Relaxed structures from a DFT study of a Si vacancy near the interface of Al2O3 on 4H-SiC(0001)

They can include metastable forms and reference structures, such as a clean host or a free molecule. Learned potentials proposed many of the starting structures, and made any amorphous part.

A periodic cell (Al100C150H8O162Si149, charge -2, net moment 2 μB), relaxed in HSE06:
569
Lattice="10.6706 11.0892 0 -11.5242 11.0892 0 0.2194 0.2714 24.2736" pbc="T T T"
C -3.358 11.877 0.128
C 7.741 11.878 0.122
C -0.78 3.075 0.224
C -3.794 3.739 0.215
C -4.621 6.647 0.229
C 0.425 8.199 0.209
C -5.521 9.619 0.188
C 5.575 9.619 0.18
C -1.208 14.164 0.228
C -4.221 14.826 0.217
C -7.252 15.519 0.183
C 3.844 15.521 0.18
C -5.049 17.736 0.228
C 0.001 19.29 0.209
C 0.047 0.083 0.29
C -7.676 7.51 0.282
C 3.42 7.508 0.274
C -2.43 8.902 0.259
C -8.519 10.472 0.275
C 2.577 10.471 0.269
C -0.382 11.172 0.29
C -6.36 12.599 0.324
C 4.737 12.6 0.316
C -2.855 19.993 0.254
C 2.204 2.329 0.376
C 1.281 5.229 0.368
C -1.647 5.97 0.431
C 1.777 13.418 0.372
C 0.854 16.318 0.371
C -2.073 17.06 0.43
Si -2.499 2.512 0.796
Si -6.368 6.183 0.775
Si 4.729 6.184 0.776
Si -4.213 8.392 0.802
Si 6.884 8.394 0.798
Si -5.049 11.346 0.814
Si 6.047 11.346 0.809
Si -2.927 13.602 0.8
Si 5.17 14.351 0.849
Si 0.449 1.832 0.89
Si -3.375 5.439 0.911
Si 1.695 7.007 0.87
Si -7.186 9.203 0.911
Si 3.911 9.202 0.905
Si -10.233 9.892 0.889
Si 0.864 9.892 0.886
Si -2.106 10.671 0.863
Si 8.991 10.673 0.86
Si 0.023 12.921 0.889
Si -5.926 14.352 0.854
Si -3.803 16.53 0.91
Si 1.267 18.097 0.873
Si 2.626 4.048 1.009
Si -1.192 7.691 0.996
Si -8.044 12.154 0.991
Si 3.053 12.153 0.986
Si 2.199 15.136 1.007
Si -1.619 18.782 0.993
Si -0.399 4.733 1.06
Si -0.827 15.823 1.061
C -2.501 2.516 2.719
C -6.369 6.219 2.708
C 4.728 6.219 2.707
C -4.198 8.431 2.717
C 6.9 8.432 2.709
C -5.062 11.38 2.729
C 6.036 11.381 2.718
C -2.931 13.605 2.728
C 5.167 14.355 2.745
C 0.484 1.798 2.781
C -3.372 5.464 2.792
C 1.743 6.96 2.771
C -1.222 7.7 2.847
C -7.215 9.2 2.781
C 3.882 9.2 2.772
C -10.19 9.919 2.778
C 0.906 9.921 2.772
C -2.082 10.661 2.758
C 9.017 10.662 2.752
C -8.059 12.142 2.832
C 3.037 12.142 2.824
C 0.057 12.887 2.78
C -5.929 14.354 2.756
C 2.183 15.108 2.85
C -3.8 16.552 2.788
C 1.316 18.051 2.776
C -1.647 18.791 2.841
C 2.611 4.021 2.852
C -0.385 4.735 2.888
C -0.814 15.825 2.888
Si -1.237 1.296 3.4
Si -2.107 4.226 3.438
Si -5.086 4.988 3.394
Si 3.042 5.757 3.424
Si -2.942 7.196 3.413
Si -5.919 7.942 3.362
Si 5.179 7.945 3.363
Si -8.918 8.686 3.416
Si 2.179 8.686 3.411
Si -0.801 9.435 3.423
Si -3.787 10.156 3.382
Si 7.309 10.157 3.381
Si -6.76 10.906 3.418
Si 4.338 10.905 3.416
Si -9.776 11.641 3.423
Si 1.325 11.64 3.423
Si -1.661 12.386 3.398
Si -4.639 13.112 3.371
Si 6.46 13.115 3.363
Si -7.618 13.875 3.441
Si 3.481 13.87 3.439
Si -2.536 15.319 3.439
Si -5.513 16.083 3.396
Si 2.613 16.842 3.419
Si -3.369 18.287 3.408
Si -1.234 20.525 3.424
Si 0.904 3.505 3.468
Si 0.058 6.473 3.468
Si 0.477 14.594 3.466
Si -0.374 17.564 3.467
C 6.454 13.122 5.249
C -1.233 1.295 5.295
C 0.909 3.505 5.338
C -2.093 4.239 5.32
C 3.044 5.741 5.313
C 0.058 6.468 5.339
C -2.942 7.206 5.301
C -5.924 7.945 5.269
C 5.174 7.946 5.261
C -8.913 8.684 5.304
C 2.182 8.683 5.288
C -0.8 9.436 5.306
C -3.791 10.158 5.278
C 7.307 10.159 5.266
C -6.775 10.904 5.301
C 4.323 10.905 5.286
C -9.769 11.64 5.307
C 1.33 11.641 5.306
C -1.658 12.387 5.294
C -4.646 13.116 5.275
C -7.626 13.864 5.319
C 3.472 13.862 5.317
C 0.481 14.595 5.336
C -2.523 15.331 5.321
C -5.509 16.085 5.291
C 5.589 16.081 5.287
C 2.614 16.828 5.307
C -0.374 17.559 5.338
C -3.366 18.292 5.283
C -1.23 20.525 5.307
Si 0.472 1.778 5.941
Si 2.618 4.014 5.944
Si -0.381 4.739 5.95
Si -3.372 5.479 5.927
Si -6.349 6.225 5.925
Si 4.751 6.24 5.938
Si -1.23 7.707 5.932
Si -4.221 8.437 5.918
Si 6.868 8.448 5.925
Si -7.203 9.176 5.922
Si 3.908 9.184 5.932
Si 0.915 9.912 5.939
Si -2.087 10.66 5.92
Si 8.998 10.658 5.929
Si -5.068 11.391 5.914
Si 6.028 11.385 5.926
Si -8.06 12.136 5.928
Si 3.047 12.127 5.934
Si 0.053 12.867 5.939
Si -2.947 13.609 5.929
Si 8.141 13.601 5.935
Si 5.188 14.347 5.926
Si -5.914 14.361 5.923
Si 2.193 15.095 5.939
Si -0.809 15.829 5.948
Si -3.801 16.582 5.934
Si 1.333 18.05 5.947
Si -1.67 18.798 5.938
Si 0.475 21.003 5.935
Si 1.768 6.97 5.957
C 6.98 8.332 7.743
C 6.047 11.503 7.729
C 0.483 1.776 7.82
C 2.618 4.005 7.826
C -0.377 4.738 7.827
C -3.361 5.487 7.805
C 4.751 6.227 7.824
C 1.764 6.947 7.838
C -1.229 7.709 7.806
C -4.225 8.439 7.803
C 3.755 9.142 7.753
C -7.207 9.179 7.814
C 0.906 9.913 7.82
C -2.094 10.662 7.801
C 9.008 10.66 7.809
C -5.079 11.388 7.797
C -8.059 12.136 7.807
C 3.037 12.139 7.811
C 0.053 12.87 7.818
C -2.952 13.606 7.814
C 8.152 13.607 7.819
C -5.912 14.36 7.807
C 5.18 14.365 7.811
C 2.189 15.096 7.819
C -0.807 15.828 7.826
C -3.79 16.572 7.813
C 4.322 17.32 7.81
C 1.337 18.043 7.825
C -1.653 18.801 7.813
C 0.485 20.997 7.815
Si -0.817 3.003 8.432
Si -1.656 5.988 8.443
Si -4.637 6.711 8.449
Si -2.517 8.934 8.435
Si -8.488 10.417 8.449
Si -0.372 11.135 8.43
Si -3.384 11.88 8.436
Si 7.681 11.85 8.444
Si -6.347 12.634 8.422
Si 4.766 12.593 8.427
Si -9.332 13.369 8.446
Si 1.772 13.364 8.444
Si -1.24 14.094 8.434
Si -7.194 15.596 8.443
Si 3.904 15.586 8.434
Si -2.089 17.085 8.446
Si 3.04 18.543 8.45
Si 0.047 19.269 8.449
Si -0.81 22.222 8.435
Si 1.331 5.23 8.464
Si 6.452 6.735 8.481
Si 3.491 7.477 8.474
Si 0.486 8.184 8.453
Si 8.55 8.945 8.459
Si -5.5 9.664 8.454
Si 2.641 10.414 8.465
Si -4.21 14.871 8.453
Si 6.885 14.858 8.454
Si 0.905 16.316 8.454
C -0.822 2.989 10.307
C -1.641 6.005 10.314
C -4.633 6.71 10.33
C 0.486 8.169 10.348
C -2.525 8.942 10.312
C 8.566 8.937 10.337
C -0.374 11.124 10.309
C -3.409 11.872 10.331
C 7.692 11.872 10.343
C -6.347 12.644 10.293
C 4.753 12.642 10.303
C -1.256 14.08 10.312
C -7.195 15.58 10.335
C 3.902 15.586 10.325
C -2.062 17.092 10.319
C 3.03 18.539 10.345
C 0.06 19.256 10.341
C -0.797 22.207 10.317
C 1.325 5.208 10.372
C 3.461 7.454 10.37
C -5.513 9.657 10.358
C -8.486 10.43 10.354
C 2.61 10.429 10.369
C -9.325 13.373 10.354
C 1.77 13.376 10.354
C -4.2 14.887 10.365
C 6.899 14.889 10.373
C 0.906 16.3 10.355
C -5.053 17.793 10.371
C 5.584 9.671 10.689
Si 0.473 1.763 10.891
Si 2.628 4.009 10.941
Si -0.415 4.724 10.941
Si -7.222 9.169 10.948
Si 0.911 9.895 10.945
Si -2.097 10.662 10.898
Si 8.986 10.652 10.904
Si 3.07 12.155 10.947
Si 0.048 12.855 10.893
Si -2.972 13.594 10.889
Si 8.134 13.584 10.884
Si -5.899 14.363 10.911
Si 5.192 14.353 10.911
Si 2.202 15.097 10.936
Si -0.827 15.819 10.936
Si 4.337 17.312 10.933
Si 0.478 20.974 10.944
Si -3.316 5.546 11.028
Si 4.765 6.232 10.951
Si 1.765 6.928 10.967
Si -1.236 7.727 10.953
Si -4.222 8.425 10.989
Si 3.916 9.186 11
Si -5.123 11.385 10.971
Si 5.975 11.368 11.019
Si -8.035 12.162 10.954
Si -3.729 16.629 11.039
Si 1.327 18.014 10.957
Si -1.671 18.82 10.955
Si 6.839 8.45 11.064
H 0.504 1.719 12.366
H 4.715 6.171 12.444
H 0.063 12.807 12.369
H 4.307 17.292 12.423
O -0.556 4.641 12.521
O -2.023 10.749 12.533
O 9.094 10.718 12.545
O -0.899 15.739 12.521
O 2.788 4.021 12.626
O 1.83 6.87 12.636
O -1.353 7.905 12.606
O 6.991 8.159 12.647
O -4.188 8.303 12.589
O -7.35 9.258 12.604
O 0.845 9.711 12.595
O -5.355 11.427 12.601
O -7.887 12.255 12.634
O 3.197 12.264 12.631
O -3.1 13.536 12.552
O 8.044 13.526 12.556
O -5.901 14.288 12.587
O 5.174 14.322 12.585
O 2.354 15.121 12.62
O 1.419 17.966 12.622
O -1.729 18.962 12.619
O 0.47 20.773 12.592
O -3.125 5.739 12.652
O 3.614 9.259 12.678
O 5.795 11.67 12.698
O -3.436 16.698 12.683
Al -2.983 7.427 13.534
Al -6.855 10.835 13.464
Al 4.239 10.88 13.473
Al -7.482 14.019 13.541
Al 3.611 14.022 13.536
Al 2.051 8.532 13.636
Al -2.19 15.237 13.615
Al -3.325 18.463 13.584
Al -1.748 4.019 13.652
Al -0.93 9.453 13.665
Al -1.97 12.151 13.739
Al 6.453 13.334 13.664
Al 1.601 19.578 13.655
Al -1.338 20.517 13.67
Al 9.152 12.106 13.753
Al -4.613 13.465 13.751
Al 2.557 5.443 13.911
Al 2.118 16.511 13.917
O -0.744 2.579 14.139
O -1.229 13.73 14.131
O -0.654 11.13 14.428
O 10.488 11.099 14.417
O -3.37 3.722 14.562
O -2.394 8.904 14.605
O -8.366 10.138 14.599
O 2.708 10.201 14.649
O -3.576 12.122 14.596
O 7.57 12.091 14.629
O 4.666 13.043 14.643
O -6.381 13.059 14.634
O -3.789 14.858 14.605
O -2.762 19.956 14.636
O 3.94 4.404 14.724
O 2.884 7.093 14.724
O 3.497 15.495 14.724
O 2.451 18.174 14.721
O 0.492 8.813 14.765
O 0.079 19.875 14.773
Al -10.004 11.019 14.876
Al 1.061 11.04 14.877
O -9.496 12.733 14.916
O 1.547 12.755 14.909
O 1.28 4.538 14.95
O -1.327 5.156 15.05
Al 0.246 13.893 15.048
O 0.833 15.639 14.956
O -1.758 16.326 15.043
Al 0.722 2.785 15.06
O -5.956 10.488 15.143
O -3.44 6.806 15.231
O 5.142 10.484 15.15
O -3.876 17.897 15.264
Al -3.135 5.104 15.679
Al -3.556 16.217 15.73
Al -4.414 11.189 15.776
Al 6.685 11.185 15.789
Al 0.144 5.472 15.957
Al -0.288 16.576 15.973
Al -7.279 9.62 16.064
Al 3.803 9.632 16.068
Al -2.938 8.375 16.203
Al -6.789 12.461 16.23
Al 4.3 12.455 16.242
Al -3.362 19.467 16.223
Al -7.09 15.48 16.411
Al 4.004 15.469 16.405
Al 2.831 7.166 16.474
Al 2.41 18.249 16.475
O -0.132 2.388 16.646
O 0.958 6.891 16.592
Al 0.373 8.624 16.576
O -10.516 10.657 16.632
O 0.565 10.664 16.636
O -0.593 13.488 16.643
O 0.543 17.981 16.616
Al -0.051 19.709 16.594
O -6.567 8.011 16.82
O 4.517 8.015 16.832
O -5.309 15.467 16.775
O 5.785 15.458 16.754
O -8.786 8.879 16.855
O 2.297 8.88 16.862
O -3.732 10.014 16.889
O 7.367 10.008 16.901
O -5.132 12.472 16.895
O 5.961 12.469 16.896
O -7.63 11.121 17.033
O -1.389 8.463 17.145
O 3.47 11.121 17.067
O -7.48 13.858 17.131
O 3.609 13.856 17.136
O -1.813 19.545 17.169
O -2.231 5.048 17.306
O 3.241 5.535 17.262
O -2.632 16.159 17.324
O 2.821 16.623 17.263
Al -0.21 12.032 17.549
Al 0.236 0.934 17.558
O 0.338 4.708 17.628
O -0.083 15.797 17.635
Al -1.067 3.566 17.741
O -3.806 7.448 17.707
Al -4.69 14.036 17.696
Al 6.418 14.037 17.679
O -4.236 18.541 17.726
Al -1.494 14.664 17.76
Al -9.177 10.432 17.864
Al 1.903 10.437 17.868
O -3.01 13.728 18.099
O 8.097 13.707 18.082
Al -5.466 7.785 18.196
Al 5.621 7.783 18.202
Al -2.472 6.455 18.346
Al 1.871 5.165 18.407
O -9.685 12.177 18.386
O 1.394 12.187 18.386
Al 1.45 16.255 18.409
Al -2.886 17.569 18.364
O -1.463 11.248 18.536
O 9.66 11.231 18.546
O 0.573 9.059 18.641
Al -8.252 13.193 18.57
Al 2.838 13.19 18.571
O 0.159 20.151 18.639
Al -3.96 10.315 18.675
Al 7.125 10.306 18.685
O -5.542 9.482 18.889
O 5.545 9.481 18.896
Al -1.203 9.038 18.965
Al -1.621 20.153 18.982
O -0.48 2.632 19.245
O 2.366 3.548 19.196
O 1.941 14.639 19.202
O -0.913 13.732 19.256
O -1.29 7.219 19.406
O -8.39 9.986 19.353
O 2.683 9.998 19.366
Al -2.384 12.561 19.402
Al 8.719 12.55 19.396
O -5.37 14.55 19.369
O 5.734 14.546 19.357
O -1.708 18.324 19.429
O -5.737 6.461 19.513
O 5.356 6.458 19.518
O -6.929 12.276 19.486
O 4.162 12.277 19.492
O -2.898 9.304 19.613
O 8.197 9.306 19.619
O -4.16 11.899 19.553
O 6.943 11.895 19.551
O 1.691 6.425 19.683
Al -6.781 10.467 19.674
Al 4.3 10.468 19.671
O 1.269 17.517 19.685
O -2.973 5.503 19.763
Al 1.777 8.416 19.844
O -3.396 16.603 19.769
Al 1.358 19.504 19.845
Al -4.629 5.111 19.944
Al -5.053 16.207 19.948
Al 1.002 2.837 20.115
Al 0.576 13.927 20.117
Al -5.613 13.14 20.46
Al 5.486 13.14 20.453
O -7.72 8.118 20.621
O 3.377 8.121 20.608
Al -1.676 6.284 20.919
Al -2.098 17.378 20.93
O -0.889 9.694 20.976
O -1.314 20.787 20.969
Al -6.666 6.885 21.061
Al 4.425 6.887 21.064
O -10.014 12.46 21.051
O 1.081 12.46 21.054
O 0.679 4.176 21.2
O -1.917 12.243 21.205
O 9.183 12.243 21.203
O 0.255 15.266 21.204
Al 1.501 5.808 21.428
Al -2.581 9.187 21.414
Al 8.518 9.188 21.417
O -6.585 10.317 21.44
O 4.508 10.317 21.436
Al 1.078 16.897 21.43
O 1.369 9.071 21.532
Al -0.38 11.352 21.5
Al 10.72 11.354 21.502
O 0.945 20.173 21.529
O 3.421 5.467 21.609
O -7.111 13.642 21.616
O 3.989 13.647 21.613
O 2.997 16.558 21.608
O -0.084 6.839 21.728
O -2.82 7.397 21.706
O -0.502 17.931 21.736
O -3.244 18.488 21.718
O -4.653 5.145 21.781
O -4.324 13.427 21.794
O 6.773 13.428 21.789
O -5.078 16.235 21.785
O -5.369 7.87 21.859
O 5.728 7.871 21.855
O -1.854 4.693 22.015
Al -8.069 9.328 22.048
Al 3.026 9.326 22.044
O -3.835 10.354 21.973
O 7.263 10.356 21.971
O -2.279 15.783 22.019
Al -8.549 12.533 22.139
Al 2.553 12.534 22.134
Al -3.272 12.028 22.387
Al 7.825 12.029 22.384
Al -3.443 3.955 22.524
Al -0.016 8.523 22.532
Al -5.35 9.588 22.499
Al 5.747 9.59 22.493
Al -3.869 15.045 22.527
Al -0.436 19.615 22.534
Al -4.211 6.781 22.575
Al -7.587 15.153 22.629
Al 3.51 15.153 22.628
Al -4.64 17.872 22.576
Al -0.26 4.219 22.744
Al -0.684 15.308 22.746
O -8.337 10.963 23.046
O 2.753 10.962 23.04
O -7.56 8.061 23.145
O 3.535 8.053 23.135
O -1.749 9.135 23.134
O -2.166 20.234 23.13
O 2.605 2.816 23.194
O 1.223 5.267 23.227
O -11.135 11.44 23.15
O -0.054 11.436 23.151
O 2.178 13.906 23.19
O 0.799 16.355 23.231
H -6.166 12.866 23.505
H 4.931 12.867 23.496
H -1.375 6.29 23.617
H -1.802 17.378 23.616
